Computed values

N,N'-dimethylacetamidinate adsorbates on the Al/Ru-terminated RuAl(110) surface, 1.77 nm² cell, Me-amd: N,N'-dimethylacetamidinate by rev-vdW-DF2 (remark: a forced packing, past saturation) → eΦ at an adsorbate coverage of 3.9 per nm² 2.68 eV, mean atoms-in-molecules (Bader) net charge per adsorbate at 3.9 per square nanometre -0.65 e
the reactant complex of the gas-phase ligand exchange NbHF4 + BH3 → NbH2F3 + BH2F, singlet by PBE0-D3(BJ)//ωB97X-D3(BJ) (remark: not checked against measurements) → 298 K enthalpy referenced to the isolated reactants -126.0 kJ mol⁻¹
InGaZnO4 (amorphous), O atom (bonded to 1 In, 1 Ga and 2 Zn; 3.60 Å from the defect) at an O vacancy (charge +2; the missing O was bonded to 1 In, 1 Ga and 2 Zn; nearest metals Zn at 2.2 Å, Zn at 2.4 Å, Ga at 2.5 Å, In at 2.6 Å and Ga at 3.5 Å) by r2SCAN (remark: such values missed their lab check; a learned potential made the glass; the sign means little, as η is near 1) → electric quadrupole coupling constant C_Q of the O-17 nucleus -0.79 MHz, asymmetry parameter of the nuclear quadrupole interaction 0.98
Cu (copper) (space group Fm-3m, no. 225), substitutional-interstitial Ir-C pair (Ir on the Cu site), 108-site supercell, 1.89 Å apart, sharing 4 host neighbours, C beside 5 Cu by RPBE on rescaled r2SCAN geometries (remark: not checked against measurements) → binding energy (positive for attraction) 0.562 eV
a single Zr adatom at a close-packed step of Pt(100) by r2SCAN+rVV10 (remark: the adatom is metastable, as it's lower once it enters or rearranges the surface; the program warned about an electronic state) → energy at the lower step edge relative to the terrace -0.503 eV
Ge(100)-(2×1), with one H on each dimer atom, etch step (*Ge)2(*GeH)GeCl + H2O(g) → (*Ge)2GeCl(OH) + *GeH2 (H2O breaking the Ge-Ge dimer bond), 1.28 nm² cell by HSE06-D3(BJ)//r2SCAN+rVV10 with a ωB97M-V cluster correction (remark: r2SCAN+rVV10 missed its lab check on barriers) → forward barrier from the adsorbed state 1.34 eV, transition-state energy minus the sum of the isolated reactant energies 1.07 eV, reverse activation barrier 1.20 eV
(111) face of bare palladium, ordered monolayer of the thiol C4H10S (R-SH → RS* + ½ H2, R = butyl), 3.81 molecules per nm², 1 per cell by rev-vdW-DF2 (remark: this kind of calculation missed its lab check; r2SCAN+rVV10's magnetism here may be an artefact) → height of the monolayer's topmost atom above that of the uncoated surface, excluding hydrogen atoms 5.2 Å
initially bare α-quartz SiO2(0001), closed by siloxane bridges, after replacing 3.5 O per nm² by S, reaction O(surface) + H2S(g) → S(surface) + H2O(g), 1.44 nm² cell by HSE06//r2SCAN+rVV10 (remark: not checked against measurements) → mean energy change of the reaction on going from zero to this coverage 1.28 eV, incremental reaction energy, averaged from 2.8 per nm² up to this coverage 0.89 eV